Computed values

Compound, Space group, Method, "Near-Fermi-level density of states (DOS, window half-width ≈ 0.2 eV) [states/eV per atom]"
Nb3Ti3Si4, "Amm2, no. 38", r²SCAN, 0.352